Simulation summary

[binary-encounter-Bethe (BEB) theory on Hartree-Fock orbitals with an ωB97M-V threshold] gaseous AlMe(dmae), name: (2-dimethylaminoethoxo)(methyl)aluminium (remark: not checked against measurements): total cross section for ionization by electron impact at 8 eV = 0.788 Å², total cross section for ionization by electron impact at 10 eV = 1.38 Å², total cross section for ionization by electron impact at 12 eV = 2.03 Å², total cross section for ionization by electron impact at 15 eV = 3.58 Å², total cross section for ionization by electron impact at 20 eV = 7.43 Å², total cross section for ionization by electron impact at 30 eV = 13.5 Å²
[binary-encounter-Bethe (BEB) theory on Hartree-Fock orbitals with an ωB97M-V threshold] gaseous TaHCl, name: chlorohydridotantalum (remark: not checked against measurements; Hartree-Fock's electronic state may differ from DFT's; a ground state's spin is unsure): total cross section for ionization by electron impact at 8 eV = 0.0326 Å², total cross section for ionization by electron impact at 10 eV = 0.407 Å², total cross section for ionization by electron impact at 12 eV = 1.00 Å², total cross section for ionization by electron impact at 15 eV = 2.46 Å², total cross section for ionization by electron impact at 20 eV = 4.82 Å², total cross section for ionization by electron impact at 30 eV = 7.40 Å²
[binary-encounter-Bethe (BEB) theory on Hartree-Fock orbitals with an ωB97M-V threshold] gaseous RhCp(C2Me2)(CO), name: (2-butyne)(carbonyl)(cyclopentadienyl)rhodium (remark: not checked against measurements; Hartree-Fock's electronic state may differ from DFT's): total cross section for ionization by electron impact at 8 eV = 0.187 Å², total cross section for ionization by electron impact at 10 eV = 0.948 Å², total cross section for ionization by electron impact at 12 eV = 2.27 Å², total cross section for ionization by electron impact at 15 eV = 4.67 Å², total cross section for ionization by electron impact at 20 eV = 10.1 Å², total cross section for ionization by electron impact at 30 eV = 18.7 Å²
[binary-encounter-Bethe (BEB) theory on Hartree-Fock orbitals with an ωB97M-V threshold] gaseous Mo(NtBu)Br, name: bromo(tert-butylimido)molybdenum (remark: not checked against measurements; Hartree-Fock's electronic state may differ from DFT's): total cross section for ionization by electron impact at 8 eV = 0.0321 Å², total cross section for ionization by electron impact at 10 eV = 0.319 Å², total cross section for ionization by electron impact at 12 eV = 1.20 Å², total cross section for ionization by electron impact at 15 eV = 3.52 Å², total cross section for ionization by electron impact at 20 eV = 8.14 Å², total cross section for ionization by electron impact at 30 eV = 14.5 Å²
[binary-encounter-Bethe (BEB) theory on Hartree-Fock orbitals with an ωB97M-V threshold] gaseous Ni(CO)2(N2), name: dicarbonyl(dinitrogen)nickel (remark: not checked against measurements; its ionization threshold is unsure; Hartree-Fock's electronic state may differ from DFT's): total cross section for ionization by electron impact at 8 eV = 0.0103 Å², total cross section for ionization by electron impact at 10 eV = 0.150 Å², total cross section for ionization by electron impact at 12 eV = 0.401 Å², total cross section for ionization by electron impact at 15 eV = 0.905 Å², total cross section for ionization by electron impact at 20 eV = 2.18 Å², total cross section for ionization by electron impact at 30 eV = 5.41 Å²
[binary-encounter-Bethe (BEB) theory on Hartree-Fock orbitals with an ωB97M-V threshold] gaseous Ni(NMe2), name: (dimethylamido)nickel (remark: not checked against measurements; its ionization threshold is unsure; Hartree-Fock's electronic state may differ from DFT's): total cross section for ionization by electron impact at 8 eV = 0.318 Å², total cross section for ionization by electron impact at 10 eV = 0.962 Å², total cross section for ionization by electron impact at 12 eV = 1.65 Å², total cross section for ionization by electron impact at 15 eV = 2.74 Å², total cross section for ionization by electron impact at 20 eV = 4.87 Å², total cross section for ionization by electron impact at 30 eV = 7.98 Å²
[binary-encounter-Bethe (BEB) theory on Hartree-Fock orbitals with an ωB97M-V threshold] gaseous TaF, name: tantalum monofluoride (remark: not checked against measurements; its ionization threshold is unsure; Hartree-Fock's electronic state may differ from DFT's): total cross section for ionization by electron impact at 8 eV = 0.0435 Å², total cross section for ionization by electron impact at 10 eV = 0.663 Å², total cross section for ionization by electron impact at 12 eV = 1.53 Å², total cross section for ionization by electron impact at 15 eV = 2.57 Å², total cross section for ionization by electron impact at 20 eV = 3.80 Å², total cross section for ionization by electron impact at 30 eV = 5.30 Å²
[binary-encounter-Bethe (BEB) theory on Hartree-Fock orbitals with an ωB97M-V threshold] gaseous Si(NH2), name: amidosilicon (remark: not checked against measurements): total cross section for ionization by electron impact at 8 eV = 0.391 Å², total cross section for ionization by electron impact at 10 eV = 0.942 Å², total cross section for ionization by electron impact at 12 eV = 1.55 Å², total cross section for ionization by electron impact at 15 eV = 2.66 Å², total cross section for ionization by electron impact at 20 eV = 4.03 Å², total cross section for ionization by electron impact at 30 eV = 5.73 Å²
[binary-encounter-Bethe (BEB) theory on Hartree-Fock orbitals with an ωB97M-V threshold] gaseous BeMe, name: methylberyllium (remark: not checked against measurements): total cross section for ionization by electron impact at 8 eV = 0.0703 Å², total cross section for ionization by electron impact at 10 eV = 0.466 Å², total cross section for ionization by electron impact at 12 eV = 0.818 Å², total cross section for ionization by electron impact at 15 eV = 1.51 Å², total cross section for ionization by electron impact at 20 eV = 2.87 Å², total cross section for ionization by electron impact at 30 eV = 4.45 Å²
[binary-encounter-Bethe (BEB) theory on Hartree-Fock orbitals with an ωB97M-V threshold] gaseous Ir(C2H4)(CO), name: carbonyl(ethylene)iridium (remark: not checked against measurements; Hartree-Fock's electronic state may differ from DFT's): total cross section for ionization by electron impact at 8 eV = 0.0137 Å², total cross section for ionization by electron impact at 10 eV = 0.376 Å², total cross section for ionization by electron impact at 12 eV = 1.27 Å², total cross section for ionization by electron impact at 15 eV = 2.89 Å², total cross section for ionization by electron impact at 20 eV = 5.61 Å², total cross section for ionization by electron impact at 30 eV = 9.81 Å²
[binary-encounter-Bethe (BEB) theory on Hartree-Fock orbitals with an ωB97M-V threshold] gaseous Ir(NMe2)3, name: tris(dimethylamido)iridium (remark: not checked against measurements; Hartree-Fock's electronic state may differ from DFT's): total cross section for ionization by electron impact at 8 eV = 0.323 Å², total cross section for ionization by electron impact at 10 eV = 1.06 Å², total cross section for ionization by electron impact at 12 eV = 2.59 Å², total cross section for ionization by electron impact at 15 eV = 5.15 Å², total cross section for ionization by electron impact at 20 eV = 11.3 Å², total cross section for ionization by electron impact at 30 eV = 20.5 Å²
[binary-encounter-Bethe (BEB) theory on Hartree-Fock orbitals with an ωB97M-V threshold] gaseous CrCp2, name: bis(cyclopentadienyl)chromium (remark: not checked against measurements; Hartree-Fock's electronic state may differ from DFT's): total cross section for ionization by electron impact at 8 eV = 0.296 Å², total cross section for ionization by electron impact at 10 eV = 1.02 Å², total cross section for ionization by electron impact at 12 eV = 2.44 Å², total cross section for ionization by electron impact at 15 eV = 4.64 Å², total cross section for ionization by electron impact at 20 eV = 9.54 Å², total cross section for ionization by electron impact at 30 eV = 17.1 Å²
[binary-encounter-Bethe (BEB) theory on Hartree-Fock orbitals with an ωB97M-V threshold] gaseous Ni(C2H4)(CO), name: carbonyl(ethylene)nickel (remark: not checked against measurements; its ionization threshold is unsure; Hartree-Fock's electronic state may differ from DFT's): total cross section for ionization by electron impact at 8 eV = 0.0671 Å², total cross section for ionization by electron impact at 10 eV = 0.258 Å², total cross section for ionization by electron impact at 12 eV = 0.607 Å², total cross section for ionization by electron impact at 15 eV = 1.40 Å², total cross section for ionization by electron impact at 20 eV = 3.12 Å², total cross section for ionization by electron impact at 30 eV = 6.31 Å²
[binary-encounter-Bethe (BEB) theory on Hartree-Fock orbitals with an ωB97M-V threshold] gaseous In(SiH3)2, name: bis(silyl)indium (remark: not checked against measurements): total cross section for ionization by electron impact at 8 eV = 0.291 Å², total cross section for ionization by electron impact at 10 eV = 0.988 Å², total cross section for ionization by electron impact at 12 eV = 1.85 Å², total cross section for ionization by electron impact at 15 eV = 3.83 Å², total cross section for ionization by electron impact at 20 eV = 7.10 Å², total cross section for ionization by electron impact at 30 eV = 11.1 Å²
[binary-encounter-Bethe (BEB) theory on Hartree-Fock orbitals with an ωB97M-V threshold] gaseous HfOBr, name: bromooxohafnium (remark: not checked against measurements; Hartree-Fock's electronic state may differ from DFT's): total cross section for ionization by electron impact at 8 eV = 0.0578 Å², total cross section for ionization by electron impact at 10 eV = 0.443 Å², total cross section for ionization by electron impact at 12 eV = 0.868 Å², total cross section for ionization by electron impact at 15 eV = 2.42 Å², total cross section for ionization by electron impact at 20 eV = 4.84 Å², total cross section for ionization by electron impact at 30 eV = 7.55 Å²
[binary-encounter-Bethe (BEB) theory on Hartree-Fock orbitals with an ωB97M-V threshold] gaseous Ni(CO)(CNMe), name: carbonyl(methyl isocyanide)nickel (remark: not checked against measurements; its ionization threshold is unsure; Hartree-Fock's electronic state may differ from DFT's): total cross section for ionization by electron impact at 8 eV = 0.188 Å², total cross section for ionization by electron impact at 10 eV = 0.450 Å², total cross section for ionization by electron impact at 12 eV = 0.910 Å², total cross section for ionization by electron impact at 15 eV = 1.66 Å², total cross section for ionization by electron impact at 20 eV = 3.58 Å², total cross section for ionization by electron impact at 30 eV = 7.17 Å²